TaZr2NbO8 in P-4m2, at 5 GPa by PBEsol -> volumetric change -2.332 %
rocksalt HfN in Fm3̄m by PBEsol -> density of states within about 0.2 eV of the Fermi energy 0.308 states/eV per atom, mean Fermi velocity ⟨vF⟩ 10.81 10⁵ m/s
Pb1 Sb2 Si1 in R3m, at 4 GPa by rev-vdW-DF2 (remark: doubtful: the k-mesh, or the interpolation on it, may be too coarse) -> density of states within about 0.2 eV of the Fermi energy 0.404 states/eV per atom
Mg2Hg3S5 in Imm2 by SevenNet-l3i5 (machine-learned potential) -> GH 14.99 GPa, Hill Young's modulus EH 40.62 GPa, Voigt-Reuss-Hill Poisson ratio ν_VRH 0.355, speed of sound (longitudinal, polycrystalline) 3.552 km s⁻¹, shear sound speed (polycrystalline) 1.685 km s⁻¹, Debye temperature ΘD from the average sound velocity 191.8 K